Simulation summary

## TaPd5Cu2 in I4/mmm
r2SCAN meta-GGA results
occupation n_5d per Ta atom: 3.6
centroid of the occupied Ta 5d PDOS (E$_{F}$ = 0): -3.57 eV
occupation n_4d per Pd atom: 9.3
centroid of the occupied Pd 4d PDOS (E$_{F}$ = 0): -3.47 eV
occupation n_3d per Cu atom: 9.8
centroid of the occupied Cu 3d PDOS (E$_{F}$ = 0): -2.32 eV

## YCuSnTeSe2 in Cmcm
r²SCAN+rVV10 results
occupation n_4d per Y atom: 1.9
occupation n_3d per Cu atom: 9.7
occupied Cu 3d band centre relative to the VBM: -2.51 eV
occupation n_5s per Sn atom: 1.9
occupied Sn 5s band centre relative to the VBM: -6.20 eV
occupation n_5p per Sn atom: 1.7